DFT results

Compound & Symmetry & Theory & Remark & Harmonic mean of the directional hole effective masses [m0] \\
\hline
CdI2-type YbI2 & P-3m1 & rev-vdW-DF2 & 4f levels left out & 0.866 \\